DFT results

With r2SCAN, we obtain for a (111)-oriented surface of Pt2Sb in Pnma a γ_surf of 0.56 J m⁻².
With r2SCAN, we obtain for the (114) surface of TlGdW2O8 in I-4 (remark: perhaps lowered by a distortion) a γ_surf of 0.36 J m⁻².
Calculations on a (110)-oriented surface of NaMgSbO4 in Pbcn with r2SCAN yield a γ_surf of 0.77 J m⁻².
Calculations on a (100)-oriented surface of AuSb16F47 in Cm with r2SCAN+rVV10 yield a γ_surf of 0.26 J m⁻².
Calculations on the (001) surface of Mg2InGaI6 in P21/m with r2SCAN+rVV10 yield a γ_surf of 0.15 J m⁻².
Calculations on a (100)-oriented surface of SnGeSe4 in I-4 with r2SCAN+rVV10 yield a γ_surf of 0.47 J m⁻².
With r2SCAN, we obtain for a (11-1)-oriented surface of LiGdAg3Ir3(SO4)8 in C2 (remark: may be polar) a γ_surf of 0.50 J m⁻².
With r2SCAN, we obtain for a (102)-oriented surface of Sr2Ru3O10 in P1 (remark: may be polar) a γ_surf of 0.63 J m⁻².
With r2SCAN, we obtain for a (10-1)-oriented surface of Zn2Be3Te5 in P2_1 a γ_surf of 0.34 J m⁻².
With r2SCAN+rVV10, we obtain for a (010)-oriented surface of Bi2OF4 in C2/c a γ_surf of 0.54 J m⁻².
With r2SCAN+rVV10, we obtain for a (100)-oriented surface of Ir2SiS3 in Pc a γ_surf of 1.31 J m⁻².
With r2SCAN, we obtain for a (010)-oriented surface of ZrIr2Zn in Cmcm a γ_surf of 1.65 J m⁻².